Simulation summary

[GGA-PBE] InAlO3 (R3c, No. 161): directionally averaged hole effective mass (harmonic mean) = 2.829 m₀